First-principles data

At the PBEsol level, neutral platinum on the aluminum site in tetragonal AlPdPt6 (P4/mmm) (32-atom cell, from the pure elements) shows a defect formation enthalpy ΔHf of 2.75 eV.
According to r2SCAN, a neutral nickel monovacancy in orthorhombic Ni2Y5Te (Fmmm) (32-atom cell, from the pure elements) has a defect formation enthalpy ΔHf of 1.56 eV.
According to MACE-MPA-0 (machine-learned potential), neutral interstitial hydrogen in monoclinic Zn2CdO3 (Cc) (36-atom cell, from the pure elements) has a defect formation enthalpy ΔHf of 0.05 eV.
At the r2SCAN level, neutral magnesium on the indium site in hexagonal InMg3 (P63/mmc) (24-atom cell, In-rich) shows a defect formation enthalpy ΔHf of 0.69 eV.
At the LDA level, neutral tellurium on the gallium site (site 4 of 4) in trigonal Ga4TeS3 (P3m1) (32-atom cell, from the pure elements) (remark: doubtful: it includes the strain energy of another functional's geometry) shows a defect formation enthalpy ΔHf of 3.18 eV.
At the LDA level, a neutral Si vacancy in Cs2ZnSi (Cmcm) (32-atom cell, from the pure elements) (remark: doubtful: it includes the strain energy of another functional's geometry) shows a defect formation enthalpy ΔHf of 1.54 eV.
According to GAM, a neutral arsenic interstitial in rhombohedral Bi4As3 (R-3m) (28-atom cell, Bi-rich) (remark: doubtful: it includes the strain energy of another functional's geometry) has a defect formation enthalpy ΔHf of 0.67 eV.
According to HSE06, a neutral calcium monovacancy in orthorhombic Al3Fe2Ca (Cmcm) (24-atom cell, from the pure elements) (remark: doubtful: it includes the strain energy of another functional's geometry) has a defect formation enthalpy ΔHf of 2.55 eV.
At the vdW-DF3-opt2 level, a neutral Cu interstitial in In3GaAl2P6 (Cm) (36-atom cell, from the pure elements) (remark: doubtful: it includes the strain energy of another functional's geometry) shows a defect formation enthalpy ΔHf of 1.74 eV.
At the HSE06 level, neutral indium on the nickel site in tetragonal In2Cu2NiRhZr2 (P-4m2) (32-atom cell, from the pure elements) (remark: doubtful: it includes the strain energy of another functional's geometry) shows a defect formation enthalpy ΔHf of 1.02 eV.
At the r2SCAN level, a neutral oxygen monovacancy (site 3 of 4) in monoclinic Zr2PbBaO6 (Cm) (30-atom cell, from the pure elements) shows a defect formation enthalpy ΔHf of 5.37 eV.
At the optPBE-vdW level, a neutral Fe vacancy in RuFeTe4 (P2/m) (24-atom cell, from the pure elements) shows a defect formation enthalpy ΔHf of 1.23 eV.
At the LDA level, a neutral S-on-Se antisite in Sc5Se4S (I4/m) (30-atom cell, from the pure elements) (remark: doubtful: it includes the strain energy of another functional's geometry) shows a defect formation enthalpy ΔHf of -0.59 eV.
According to r2SCAN, a neutral oxygen monovacancy (4-fold site) in hexagonal lanthanum lutetium oxide (LaLuO3) (P63/mmc) (30-atom cell, from the pure elements) has a defect formation enthalpy ΔHf of 7.05 eV.
At the PBEsol level, neutral yttrium on the indium site (site 1 of 2) in rhombohedral In2YKI6 (R3) (30-atom cell, from the pure elements) shows a defect formation enthalpy ΔHf of -0.17 eV.
According to MACE-MPA-0 (machine-learned potential), a neutral oxygen monovacancy (site 1 of 6) in orthorhombic SnHf2GeO8 (Pmmm) (24-atom cell, from the pure elements) has a defect formation enthalpy ΔHf of 4.10 eV.
At the r²SCAN+D3(BJ) level, a neutral Te vacancy in CdHgTe2 (P3121) (36-atom cell, from the pure elements) shows a defect formation enthalpy ΔHf of 1.39 eV.
According to r²SCAN+D3(BJ), a neutral Se vacancy (site 6 of 7) in V2Pt2SSe7 (Pm) (24-atom cell, from the pure elements) has a defect formation enthalpy ΔHf of 1.33 eV.
According to MACE-MPA-0 (machine-learned potential), a neutral germanium monovacancy (site 4 of 5) in hexagonal SnGe5 (P63mc) (48-atom cell, Ge-rich) has a defect formation enthalpy ΔHf of 0.82 eV.
At the PBEsol level, a neutral fluorine monovacancy (12-fold site) in beta-ThNa2F6 (27-atom cell, from the pure elements) shows a defect formation enthalpy ΔHf of 6.38 eV.
According to r2SCAN, neutral francium on the rubidium site in orthorhombic RbFrSb3 (Fmmm) (30-atom cell, from the pure elements) has a defect formation enthalpy ΔHf of 0.08 eV.
At the PET-MAD-S 1.6 (machine-learned potential) level, neutral zirconium on the zinc site in rhombohedral Zn3RuZr2 (R-3m) (24-atom cell, from the pure elements) shows a defect formation enthalpy ΔHf of 1.18 eV.
According to r2SCAN, a neutral platinum monovacancy (10-fold site) in tetragonal SnPt3La (P4mm) (30-atom cell, from the pure elements) has a defect formation enthalpy ΔHf of 1.56 eV.
At the rMS-RPBEl level, a neutral gallium interstitial in orthorhombic Ga8AsSb7 (Amm2) (32-atom cell, from the pure elements) (remark: doubtful: it includes the strain energy of another functional's geometry) shows a defect formation enthalpy ΔHf of 1.57 eV.
At the HSE06 level, neutral tellurium on the sulfur site (site 1 of 3) in orthorhombic Hg2Cd4S5Te (C222) (24-atom cell, from the pure elements) (remark: doubtful: it includes the strain energy of another functional's geometry) shows a defect formation enthalpy ΔHf of 0.44 eV.
According to HSE06, neutral zinc on the mercury site in monoclinic Zn2HgSSe2 (Cm) (36-atom cell, from the pure elements) has a defect formation enthalpy ΔHf of -1.17 eV.
According to PET-MAD-S 1.6 (machine-learned potential), neutral tungsten on the molybdenum site (site 2 of 8) in triclinic Mo9WGe4Si2 (P1) (32-atom cell, from the pure elements) has a defect formation enthalpy ΔHf of 0.46 eV.
At the r²SCAN+D3(BJ)-ATM level, a neutral S vacancy (site 2 of 3) in Ag3GeS4 (Pmn21) (32-atom cell, from the pure elements) (remark: doubtful: it includes the strain energy of another functional's geometry) shows a defect formation enthalpy ΔHf of 1.06 eV.
According to HSE06+D3(BJ), a neutral H interstitial in TaTe2H (R3m) (28-atom cell, from the pure elements) (remark: doubtful: it includes the strain energy of another functional's geometry) has a defect formation enthalpy ΔHf of 2.02 eV.
According to r2SCAN, neutral interstitial hydrogen in tetragonal BiPd4Pt4 (I4/mmm) (27-atom cell, from the pure elements) has a defect formation enthalpy ΔHf of 0.24 eV.
At the HSE06 level, a neutral La vacancy in LaPt2Ag3 (P6/mmm) (36-atom cell, from the pure elements) (remark: doubtful: it includes the strain energy of another functional's geometry) shows a defect formation enthalpy ΔHf of 5.03 eV.
According to MACE-MPA-0 (machine-learned potential), a neutral tellurium monovacancy in orthorhombic WSeTe (Pmmn) (24-atom cell, from the pure elements) (remark: doubtful: it includes the strain energy of another functional's geometry) has a defect formation enthalpy ΔHf of 1.95 eV.